{"formula": "thorium chromium boride (ThCr₂B₆)", "sg": "Immm, #71", "xc": "r2SCAN meta-GGA", "magnetic moment per atom [μB/atom]": 0.00}
{"formula": "lead cobalt tin telluride (Pb₂₃CoSn₈Te₃₂)", "sg": "Cm, #8", "xc": "r2SCAN+rVV10", "magnetic moment per atom [μB/atom]": 0.00}
{"formula": "hexagonal GeSb2Te4", "sg": "R-3m", "xc": "r2SCAN+U+rVV10", "magnetic moment per atom [μB/atom]": 0.00}
{"formula": "Pt7CrN16", "sg": "R-3", "xc": "r2SCAN meta-GGA", "magnetic moment per atom [μB/atom]": 0.12}
{"formula": "Na2ZnO2", "sg": "P21/c", "xc": "r2SCAN meta-GGA", "magnetic moment per atom [μB/atom]": 0.00}
{"formula": "mercury zinc manganese telluride (Hg₈Zn₃MnTe₁₂)", "sg": "P1, #1", "xc": "r2SCAN+rVV10", "magnetic moment per atom [μB/atom]": 0.00}
{"formula": "Ho₈PtCu₈Pb₇ intermetallic", "sg": "Fmm2, #42", "xc": "r2SCAN meta-GGA", "remark": "4f moments left out", "magnetic moment per atom [μB/atom]": 0.00}
{"formula": "bismuth nickel vanadium oxide (Bi₁₆Ni₇VO₄₈)", "sg": "C2/m, #12", "xc": "r2SCAN+U", "remark": "the magnetic order is undecided", "magnetic moment per atom [μB/atom]": 0.04}
{"formula": "hafnium aluminum nitride (Hf₅Al₃N)", "sg": "P6₃/mcm, #193", "xc": "GGA-PBEsol", "magnetic moment per atom [μB/atom]": 0.00}
{"formula": "Ba3Mn2O8", "sg": "R-3m", "xc": "r2SCAN+rVV10", "magnetic moment per atom [μB/atom]": 0.00}
{"formula": "lanthanum hafnium fluoride (LaHfF₇)", "sg": "P2₁, #4", "xc": "r2SCAN meta-GGA", "magnetic moment per atom [μB/atom]": 0.00}
{"formula": "AgCuZnGeTe4", "sg": "I-4", "xc": "HSE06 hybrid DFT", "magnetic moment per atom [μB/atom]": 0.00}